| Compound | System | Method | Remark | Electric quadrupole interaction constant C_Q(⁶⁷Zn) [MHz] |
|---|---|---|---|---|
| low-density a-InGaZnO4 (ρ = 5.24 g/cm³) | Zn atom (bonded to 5 O; to 4 O without the defect; 3.48 Å from the defect) at an O vacancy (charge +2; the missing O was bonded to 1 Ga and 2 Zn; nearest metals Zn at 2.1 Å, Zn at 3.1 Å, Zn at 3.3 Å, Zn at 3.4 Å and In at 3.4 Å) | HSE06 on r2SCAN geometries | such values missed their lab check; a learned potential made the glass; includes a lasting rearrangement of the glass | -14.0 |